Simulation summary

## AgAuTeSe3 (P21/m)
r2SCAN+SOC results
remark: The undoped crystal's own electrons and holes change the coefficient by 10 μV/K or more up to 10¹⁹ per cm³ at 300 K, up to 10²⁰ at 600 K and up to 10²⁰ at 900 K, and the second set's often at heavier doping and lower temperature too. Those values hang on the overlap, and on giving electrons and holes the same relaxation time. r2SCAN can close a real gap. HSE06 gives these bands a gap of 0.28 eV
intrinsic conductivity per unit relaxation time (σ/τ) at T = 300 K: 1.7 ×10¹⁸ per Ω m s
intrinsic conductivity per unit relaxation time (σ/τ) at T = 600 K: 3.9 ×10¹⁸ per Ω m s
intrinsic conductivity per unit relaxation time (σ/τ) at T = 900 K: 7.0 ×10¹⁸ per Ω m s

## tetragonal CuHg2GaSe4 (#121)
r2SCAN+SOC results
remark: The undoped crystal's own electrons and holes change the coefficient by 10 μV/K or more up to 10¹⁹ per cm³ at 300 K, up to 10²⁰ at 600 K and up to 10²⁰ at 900 K, and the second set's often at heavier doping and lower temperature too. Those values, of which some even have their sign reversed, hang on the gap, and on giving electrons and holes the same relaxation time. r2SCAN can close a real gap
intrinsic conductivity per unit relaxation time (σ/τ) at T = 300 K: 0.67 ×10¹⁸ per Ω m s
intrinsic conductivity per unit relaxation time (σ/τ) at T = 600 K: 1.9 ×10¹⁸ per Ω m s
intrinsic conductivity per unit relaxation time (σ/τ) at T = 900 K: 3.5 ×10¹⁸ per Ω m s

## 6R-CaGe2 (R-3m)
r2SCAN+SOC results
remark: The undoped crystal's own electrons and holes change the coefficient by 10 μV/K or more up to 10²⁰ per cm³ at 300 K, up to 10²⁰ at 600 K and up to 10²⁰ at 900 K, and the second set's often at heavier doping and lower temperature too. Those values, of which some even have their sign reversed, hang on the overlap, and on giving electrons and holes the same relaxation time. r2SCAN can close a real gap. HSE06 gives these bands no gap
intrinsic conductivity per unit relaxation time (σ/τ) at T = 300 K: 44 ×10¹⁸ per Ω m s
intrinsic conductivity per unit relaxation time (σ/τ) at T = 600 K: 46 ×10¹⁸ per Ω m s
intrinsic conductivity per unit relaxation time (σ/τ) at T = 900 K: 49 ×10¹⁸ per Ω m s

## tetragonal ErNiBC (#129)
r2SCAN+SOC results
remark: The undoped crystal's own electrons and holes change the coefficient by 10 μV/K or more up to 10²¹ per cm³ at 300 K, up to 10²¹ at 600 K and up to 10²¹ at 900 K, and the second set's often at heavier doping and lower temperature too. Those values, of which some even have their sign reversed, hang on the overlap, and on giving electrons and holes the same relaxation time. r2SCAN can close a real gap
intrinsic conductivity per unit relaxation time (σ/τ) at T = 300 K: 260 ×10¹⁸ per Ω m s
intrinsic conductivity per unit relaxation time (σ/τ) at T = 600 K: 250 ×10¹⁸ per Ω m s
intrinsic conductivity per unit relaxation time (σ/τ) at T = 900 K: 250 ×10¹⁸ per Ω m s